First-principles data

| Formula | Symmetry | Theory | Formation energy [eV per atom] |
|---|---|---|---|
| La3Ag4Sn2Ge2 | C2/m | r2SCAN | -0.66 |